DFT results

compound  space group  case  method  remark  ⁶⁷Zn Fermi contact parameter a [MHz]  ⁶⁷Zn anisotropic hyperfine constant b (A∥ = a + 2b) [MHz]
wurtzite ZnO  P63mc, #186  S_O, charge +1, spin 1/2, about C1 symmetry, nucleus: Zn with 3 O at 1.93 to 1.94 Å and 1 S at 2.28 Å, 2.28 Å from the atom with the most spin, the lower in isotropic coupling's size of 2 such  PBEsol on HSE06 geometries  this charge is never the stable one; not fully relaxed; probably depends on the cell's size; sensitive to the k-mesh; the isotropic part lacks core polarization  -5.38  1.50
wurtzite AlN  P63mc  Ga on Al's site next to Zn on Al's site, charge +1, spin 1, about Cs symmetry, nucleus: Zn with 4 N at 1.92 to 2.15 Å, part of the defect, 2.15 Å from the atom with the most spin  DD-PBE0 on HSE06 geometries  the isotropic part lacks core polarization  -67.4  -2.14
alpha-Al2O3  R-3c, #167  Zn_Al-Cu_i, charge +1, spin 1/2, about C1 symmetry, nucleus: Zn with 6 O at 1.93 to 2.13 Å and 1 Cu at 2.18 Å, part of the defect, 2.18 Å from the atom with the most spin  DD-PBE0 on HSE06 geometries  the isotropic part lacks core polarization  -6.21  0.05
rutile SnO2  P42/mnm, #136  Zn_Sn-V_O, charge +1, spin 1/2, about Cs symmetry, nucleus: Zn with 4 O at 1.93 to 2.07 Å, part of the defect, 2.3 Å from the atom with the most spin  HSE06 hybrid DFT  the isotropic part lacks core polarization  -4.54  0.21
diamond cubic Si  Fd-3m  Bi on Si's site next to Zn on Si's site, charge 0, spin 1/2, about Cs symmetry, nucleus: Zn with 3 Si at 2.33 to 2.44 Å and 1 Bi at 2.66 Å, part of the defect, 2.44 Å from the atom with the most spin  PBEsol on HSE06 geometries  probably depends on the cell's size; the isotropic part lacks core polarization  -4.86  6.82
InGaZnO4  P2/m, #10  Ga_Zn-Li_Zn, Ga and Zn ordered in rows, charge +1, spin 1/2, about C1 symmetry, nucleus: Zn with 4 O at 1.96 to 2.04 Å, 2.04 Å from the atom with the most spin  r2SCAN on HSE06 geometries  the isotropic part lacks core polarization  -14.7  -1.18